[r²SCAN+rVV10] CoSi2(111) (Si/Co/Si trilayer termination) + 12.8 Cl/nm² (adsorbed on the bare surface), 1.10 nm² cell (remark: a rebuilt layer, which a real surface needn't reach; from a provisional projection): mean ICOHP for Cl-Si pairs where the added Cl binds to 1 Si = -7.24 eV, mean BO(Cl–Si) by ICOBI, added Cl bonded to 1 Si = 0.88